DFT results

Q: What does DFT (r2SCAN) give for TaV2B4 in Immm, #71?
A: The ΔE_f is -0.85 eV atom⁻¹.

Task: estimate the DFT (r2SCAN) result for CeMoC2 in Pnma.
Answer: ΔE_f -0.34 eV atom⁻¹